vacuum-separated HfO₂ (010) slab containing 6 cation planes and constructed from the non-centrosymmetric orthorhombic structure (space group Pca2_1), polar axis c, with 1 H2O taken up on each face per 26 Å² cell
functional: r2SCAN+rVV10
remark: not checked against measurements
avg. M–OH bond length (surface OH, bound to 2 cations): 2.09 angstrom
average Bader charge per surface OH group with 2 cation neighbors: -0.66 e

vacuum-separated ZrO₂ (111) slab containing 5 cation planes and constructed from the non-centrosymmetric orthorhombic structure (space group Pca2_1), polar axis c, with 4 H2O taken up on each face per 46 Å² cell
functional: r2SCAN+rVV10
remark: not checked against measurements
average bond length of OH coordinated to 2 cations on the negatively polarized surface: 2.15 angstrom
average Bader charge qB of OH bridging 2 cations on the negatively polarised face: -0.69 e
mean Bader charge of H2O bound to no cations (at the polarization's negative face): 0.01 e
average bond length of H₂O coordinated to 1 cation on the negatively polarized surface: 2.30 angstrom
average Bader charge qB of H₂O attached to 1 cation on the negatively polarised face: 0.00 e

vacuum-separated Hf₀.₅Zr₀.₅O₂ (100) slab containing 2 cation planes and constructed from the non-centrosymmetric orthorhombic structure (space group Pca2_1), polar axis c, Hf and Zr in alternate planes, with 2 H2O taken up on each face per 26 Å² cell
functional: r2SCAN+rVV10
remark: not checked against measurements
average bond length of OH coordinated to 2 cations on the positively polarized surface: 2.21 angstrom
mean Bader charge of μ_2-OH on the face at the positive end of the polarization: -0.70 e
mean M–(μ_1-H₂O) distance on the P+ side: 2.30 angstrom
mean net charge from Bader analysis of H₂O with 1 cation neighbour on the polarisation's positive face: 0.02 e